Calculated properties

r2SCAN run on MoAlSb(100) surface (I4mm), 3.4-Å-thick slab finished: D(E) averaged from about 0.2 eV below to about 0.2 eV above E_F = 0.676 states/eV per atom
vdW-DF-cx run on Zr2PtGe2 (P4/mbm), neutral Pt-on-Ge antisite, 30-atom cell, from the pure elements (remark: doubtful: it includes the strain energy of another functional's geometry) finished: defect formation energy = -0.34 eV